Computed values

| formula | space group | method | energy of formation [eV/atom] |
|---|---|---|---|
| BiCdO2Cl | P21/m | LDA | -1.3 |